Computed values

We ran CHGNet 0.3.0 (machine-learned potential) on Ga4PN3 (space group P-43m) and found that its alloy formation enthalpy from the F-43m parent compounds GaP and GaN is 252.3 meV/atom.